DFT results

Task: estimate the r2SCAN+U result for Cr<sub>3</sub>Li<sub>2</sub>NbO<sub>8</sub> (space group No. 186).
Answer: electron eff. mass (ab plane) 21 m_0 and electron effective mass along c 4.0 m_0